Simulation summary

Task: estimate the DFT (PBEsol) result for ZnCa₃ (Pnma, No. 62).
Answer: density of states N(E) averaged over approximately EF ± 0.4 eV 1.082 states/eV per atom, shear modulus (VRH average) 9.95 GPa, isotropic Young's modulus in the Voigt–Reuss–Hill (VRH) scheme 26.18 GPa, Voigt-Reuss-Hill Poisson ratio ν_VRH 0.316, longitudinal acoustic velocity (polycrystalline average) 3.965 km s⁻¹ and polycrystalline shear wave velocity 2.058 km s⁻¹

Task: estimate the BEEF-vdW result for Sb substituting for Sn in A15 SnTa₃ (1-in-16 replacement).
Answer: density of states N(E) averaged over approximately EF ± 0.4 eV 0.956 states/eV per atom

Q: What does DFT (PBEsol) give for SmCoGa5 (P4/mmm) (remark: not the ground state)?
A: The density of states N(E) averaged over approximately EF ± 0.4 eV is 1.269 states/eV per atom, the degree of spin polarisation around EF is 73.70 % and the largest single-site spin moment (m_max) is 5.416 μ_B.

Task: estimate the optB88-vdW result for BiSnAg (R-3m, No. 166).
Answer: density of states N(E) averaged over approximately EF ± 0.4 eV 0.313 states/eV per atom

Q: What does DFT-LDA give for Mn substituting for Ni (site 1 of 4) in Ni₇Pt₃Fe₄ (P4/mmm, No. 123) (dopant: Mn, 14.3%)?
A: The density of states N(E) averaged over approximately EF ± 0.4 eV is 1.238 states/eV per atom, the degree of spin polarisation around EF is -18.04 %, the total magnetic moment per cell is 15.54 μ_B and the largest single-site spin moment (m_max) is 2.577 μ_B.

Q: What does HSE06 hybrid DFT give for Ba5Zn6 (P-6m2)?
A: The density of states N(E) averaged over approximately EF ± 0.4 eV is 0.705 states/eV per atom.

Task: estimate the r²SCAN+SOC result for ZnPd₅Ti₄ (P4/mmm, No. 123).
Answer: density of states N(E) averaged over approximately EF ± 0.4 eV 0.986 states/eV per atom

Q: What does r2SCAN meta-GGA give for Mo substituting for Co in CoFe₂Ge (F-43m, No. 216) (1-in-8 replacement)?
A: The density of states N(E) averaged over approximately EF ± 0.4 eV is 0.631 states/eV per atom, the degree of spin polarisation around EF is -28.55 %, the total magnetic moment per cell is 46.29 μ_B and the largest single-site spin moment (m_max) is 2.922 μ_B.